Crystal & Space group & Case & Theory & Remark & Result \\
\hline
cubic BaSrPdAg & F$\bar{4}$3m & (110) face, film thickness 16.2 Å & MS1 & - & E$_{vac}$ − E$_{F}$ 2.1 eV \\
Ti2ZnSn & P4/mmm & neutral Sn vacancy, 32-atom cell & HSEsol & - & electronic density of states near the Fermi level (within about 0.4 eV) 0.607 states/eV per atom \\
tetragonal Y$_{2}$NiN$_{2}$ & I4/mmm & (001) face, film thickness 11.9 Å & MACE-MPA-0 (machine-learned potential) & - & surface energy 1.2 J/m2 \\
tetragonal ordered In$_{0.2}$Al$_{0.8}$P$_{0.2}$Sb$_{0.8}$ & I$\bar{4}$ & (100) face, film thickness 9.6 Å & MGGAC & - & electron affinity (EA) 4.5 eV \\
CrB-type NbB & - & - & revTPSS & - & electronic density of states near the Fermi level (within about 0.4 eV) 0.244 states/eV per atom \\
monoclinic HfMnO$_{4}$ & P2/c & oxygen-site fluorine (FO) (next to 2 Hf and 1 Mn), 1/16 substitution & PBEsol+DMFT & not the ground state & largest paramagnetic-state d-shell local moment at long times 3.889 μB; maximum instantaneous local moment of a d shell 3.975 μB \\
Sn$_{2}$O$_{3}$ & - & tin-site antimony (SbSn) (6-fold site) in a sheet, 1/12 substitution & HSE06 & - & computed width of the largest electronic gap close to E$_{F}$ 1.204 eV; computed energy separation between the highest filled and lowest empty states 1.037 eV; net μ$_{spin}$ per cell 1 μB; largest local spin magnetic moment μ$_{spin}$ 0.189 μB \\
A15 V$_{3}$As & Pm$\bar{3}$n & vanadium-site zirconium (Zr$_\text{V}$), 1/24 substitution & r2SCAN+SOC & doubtful: it includes the strain energy of another functional's geometry & substitution energy E$_{sub}$ 1.3 eV \\
monoclinic MgNi$_{2}$O$_{4}$ & C2/m & neutral fluorine in an interstitial position (F$_\text{i}$), calculated in a cell of 28 atoms & HSE06 & - & electronic density of states near the Fermi level (within about 0.4 eV) 0.002 states/eV per atom; net μ$_{spin}$ per cell 7 μB; largest local spin magnetic moment μ$_{spin}$ 0.907 μB \\
CuInSTe & Cc & - & PBEsol & without LO-TO splitting & maximum zone-center phonon frequency (no LO-TO splitting) 297 cm-1 \\
Cr5Mn & C2/m & - & PET-OMat-S (machine-learned potential) & - & compression modulus 176 GPa \\
tetragonal Al$_{2}$TeSe$_{4}$ & I4/m & neutral selenium-on-tellurium antisite (SeTe), calculated in a cell of 28 atoms & r²SCAN & - & computed width of the largest electronic gap close to E$_{F}$ 1.591 eV; computed energy separation between the highest filled and lowest empty states 1.591 eV \\
Hf4GaAsN2 & P-6m2 & - & MVS & - & electronic density of states near the Fermi level (within about 0.2 eV) 0.290 states/eV per atom \\
Sr4S3 & R-3m & (10-11) surface, 3.6 Å film & MS0 & - & E$_{vac}$ − E$_{F}$ 2.7 eV \\
tetragonal Ir$_{3}$Rh$_{2}$ & I4/mmm & (110) face, film thickness 5.7 Å & HSE06 & - & computed bandgap 0.0 eV \\
cubic Cs$_{2}$RbAlCl$_{6}$ & Fm$\bar{3}$m & neutral native rubidium interstitial (Rb$_\text{i}$), calculated in a cell of 30 atoms & r2SCAN+rVV10 & - & net μ$_{spin}$ per cell 1 μB; largest local spin magnetic moment μ$_{spin}$ 0.456 μB \\
trigonal MgPb$_{2}$S$_{2}$Se & P3m1 & (11$\bar{2}$0) face, film thickness 10.1 Å & HSE06 & - & ⟨d$_{NN}$⟩ 2.635 angstrom; slab thickness d between the centres of the outermost atoms 8.836 angstrom; minimum nearest-neighbour distance 2.452 angstrom \\
Ba2LaFe3O9 & P-3m1 & neutral Fe vacancy (site 1 of 2), 45-atom cell, from the pure elements & r²SCAN & - & E$_{form}$ 4.0 eV \\
BaRhAl6 & P4/mmm & neutral Rh interstitial, 32-atom cell & HSE12s+SOC & - & electronic density of states near the Fermi level (within about 0.4 eV) 0.336 states/eV per atom \\
monoclinic Hf$_{2}$ZrSe$_{4}$Te$_{2}$ & Cm & nanosheet, number of layers: 1 & r2SCAN+D3(BJ) & - & E$_{f}$ -1.3 eV/atom \\
cubic V$_{6}$RhPd & Pm$\bar{3}$ & neutral rhodium vacancy (Vac$_\text{Rh}$), calculated in a cell of 32 atoms & r²SCAN & - & mean radial displacement of the defect's first coordination shell (positive outward) -0.056 angstrom; max. displacement of host atoms 0.061 angstrom \\
monoclinic Sr$_{5}$N$_{2}$Se$_{2}$ & C2/m & (110) face, film thickness 9.2 Å & r²SCAN & - & electron affinity (EA) 2.6 eV \\
hexagonal Ni$_{3}$In & P6$_{3}$/mmc & indium-site silicon (SiIn), 1/6 substitution & HSE12 & doubtful & net μ$_{spin}$ per cell 11.63 μB \\
MgZrSb2 & P-3m1 & (10-10) surface, 3.5 Å film & r2SCAN+SOC & - & electronic density of states near the Fermi level (within about 0.2 eV) 0.470 states/eV per atom \\
rhombohedral Ta$_{6}$Co$_{7}$ & R$\bar{3}$m & (10$\bar{1}$1) face, film thickness 4.1 Å & r²SCAN & - & surface energy 3.2 J/m2 \\
Al8Sb3P5 & C2 & - & SevenNet-0 (machine-learned potential) & - & average volume per atom 24 Å³ per atom \\
monoclinic BiSb$_{5}$Se$_{6}$Te$_{3}$ & Cm & nanosheet, thickness of 2 layers & HSE06+D3(BJ) & - & computed bandgap 1.0 eV \\
Be2HgZnS4 & Cm & - & r2SCAN+D4 & doubtful: it includes the strain energy of another functional's geometry & E$_{f}$ -0.9 eV/atom \\
tetragonal CuGaAl & P4/nmm & (100) face, film thickness 22.4 Å & r²SCAN & - & electronic density of states near the Fermi level (within about 0.2 eV) 0.322 states/eV per atom \\
hexagonal Mg$_{2}$RhAl$_{3}$ & P6$_{3}$/mmc & - & vdW-DF-cx & doubtful: it includes the strain energy of another functional's geometry & E$_{f}$ -0.4 eV/atom \\
orthorhombic Sc$_{4}$Cu$_{4}$Al$_{4}$InSn$_{3}$ & Immm & - & r²SCAN & - & mean interatomic distance between indium and its 12 nearest neighbouring atoms 2.919 angstrom \\
hexagonal FrCsMn$_{2}$Br$_{6}$ & P$\bar{6}$m2 & - & PBEsol & not the ground state & CBM effective mass 1.35 m₀ \\